Simulation summary

Compound, Symmetry, System, Theory, Remark, Result
tetragonal YbIrIn5, "P4/mmm, tetragonal", "(001) surface, 2 In termination above Ir and, on the other side, YbIn termination above 2 In", DFT (r2SCAN), -, average surface energy 0.94 J/m²; average isotropic surface stress (positive = tensile) 1.3 N/m
tetragonal lanthanum oxytelluride, "I4/mmm, tetragonal", "(101) surface, half a plane of Te termination above O", DFT (r2SCAN), -, outward shift δz of outer Te atoms with respect to mid-slab -0.27 Å
tetragonal ScCrPd6, "P4/mmm, tetragonal", "(001) surface, CrPd termination above 2 Pd and, on the other side, 2 Pd termination above ScPd", DFT (r2SCAN), -, average surface energy 1.63 J/m²; average isotropic surface stress (positive = tensile) 1.6 N/m
monoclinic CaB5O8(OH)·H2O, "P2_1/c, monoclinic", "O-site vacancy, site 4e at 0.39 0.67 0.28", r2SCAN+rVV10 with HSE06 band edges, further charges may be stable, transition level ε(0/+2) measured from the VBM 1.72 eV; transition level ε(0/+2) measured down from the CBM 5.61 eV